First-principles data

amorphous Sb23Ge9Se68 was studied in r²SCAN+rVV10 (remark: a learned potential made the glass), where its mass per unit volume equals 4.805 g/cm³, its Young's modulus equals 16.1 GPa, its mean coordination number equals 2.49 and its formation energy equals -0.149 eV/atom.
Within r²SCAN+rVV10, amorphous La39Hf33Zr28 oxide (remark: a learned potential made the glass) is found to have a mass per unit volume of 7.086 g/cm³, a Young's modulus of 118 GPa, a cation coordination number (mean) of 6.62, an average nearest-neighbor bond length of 2.279 angstrom and a formation energy of -3.76 eV/atom.
Within r2SCAN meta-GGA, a-(SiO2)0.602(B2O3)0.205(BaO)0.193 (remark: a learned potential made the glass) is found to have a static dielectric constant ε_0 of 5.68.
Within r²SCAN with HSE06's shift, a-(HfO2)0.734(Al2O3)0.266 (remark: a learned potential made the glass) is found to have a theoretical Tauc band gap of 5.73 eV and a RI at 633 nm of 1.969.